formula; space group; theory; result
aluminium oxide hydroxide; R3m, #160; r2SCAN+D4; "depth of the polar well 9.9 meV per atom; barrier to reversing the polarisation 9.9 meV per atom"
TaO₂I; Cm, #8; derived from perturbation theory for the dielectric response (r2SCAN); "largest principal refractive index 2.57; largest principal Born charge of Ta 9.81 e"